Calculated properties

At the GGA-PBE level, Zr5CuPb3 (space group P63/mcm, no. 193) shows a DOS near EF (about ±0.4 eV) of 0.788 states/eV per atom.